Simulation summary

When Mo<sub>5</sub>Nb<sub>3</sub> [P4/mmm] (on the lattice of Ta5Nb3) is calculated with HSE06, the calculated electronic band gap is 0.00 eV. We ran PET-OMAD-S (machine-learned potential) on CdV4GaC2 [P-6m2] and found that its min. optical phonon freq. at Γ (imag. as negative) is 71.26 cm^-1.